Calculated properties

Within GFN1-xTB (tight binding), Ge3Si2C [Cm] (+1.5% shear strain between [001] and [010]) (remark: doubtful: the cells may differ in a second way, such as a distortion that only some of them made, so their differences needn't come from the stated change) is found to have an energy relative to the unstrained cell of 0.046 meV/atom.
Within DFT (LDA), Pb5S3Te2 [I4/mmm] (-0.75% biaxial strain in the (110) plane) is found to have an energy relative to the unstrained cell of 1.650 meV/atom and a mean in-plane stress, positive in tension of -1.221 GPa.